When a (110)-oriented AlRhIrMg surface in F$\bar{4}$3m (8.5 Å slab) is calculated with GGA-PBEsol, the workfunction is 4.55 eV.

When a (110)-oriented MgCa$_{2}$Ba surface in P4mm (5.8 Å slab) is calculated with optPBE-vdW, the workfunction is 2.78 eV.